At the r2SCAN level, YIG (YIG) shows a spin moment at the Fe site of 3.83 μ_B. In the lab, Y3Fe5O12 (Ia-3d) shows an ordered moment of 3.75 μB (garnet, for Fe, octahedral (a) site, polarized neutron diffraction).